Simulation summary

Cr2P (dichromium phosphide) [Imm2], no spin by r2SCAN+rVV10 → ρ 6.63 g cm⁻³, atomization energy per atom 3.91 eV atom⁻¹, DOS at E_F 1.017 per eV per atom
HgBe2Se3 [Fdd2] by r2SCAN+rVV10 → ρ 6.18 g cm⁻³, ΔE vs. competing phases 51 meV/atom, atomization energy per atom 3.42 eV atom⁻¹
SrPd3Al2 [P6/mmm] by DFT (r2SCAN) → ρ 6.91 g cm⁻³, ΔE vs. competing phases -26 meV/atom, atomization energy per atom 4.40 eV atom⁻¹, DOS at E_F 0.22 per eV per atom
VSi2 (vanadium disilicide) [Cmcm] by DFT (r2SCAN) → ρ 4.63 g cm⁻³, ΔE vs. competing phases 185 meV/atom, atomization energy per atom 4.95 eV atom⁻¹, DOS at E_F 0.22 per eV per atom [expt.: VSi2 (C40, P6222): density = 4.71 g/cm³ (calculated from X-ray cell)]